crystal, space group, case, method, remark, ΔE_f [eV]
Al8PAs3Sb4, Pm, "neutral Sb vacancy (site 4 of 4), 32-atom cell, from the pure elements", r2SCAN meta-GGA, -, 3.4
La6SiP2S3, C2/m, "neutral Si interstitial, 36-atom cell, from the pure elements", vdW-DF3-opt2, doubtful: it includes the strain energy of another functional's geometry, 1.2